Calculated properties

r2SCAN+rVV10 with HSE06 band edges gives an Ag dopant on an As site (Ag_As) in α-As2Te3 (4i site, CN = 6 (Te), mean d = 2.87 Å) (remark: this method missed its lab check on levels) a zero-phonon line for hole capture in charge state -2 of 0.42 eV.
PBEsol predicts that an uncharged 180° domain wall in an SnS-type monolayer of Pb2STe (Pb and S above, Pb and Te below) (started on a row with a lower metal, two walls per 10 cells) (remark: not checked against measurements; the wall may be at a saddle, and functionals differ widely) has a wall line energy γDW (negative values indicate a preference for stripes) of 15.22 meV/Å, a wall width from the steepest gradient between rows of 5.4 Å and a peak polar displacement between the walls normalised to that of the uniformly polarised layer of 1.01.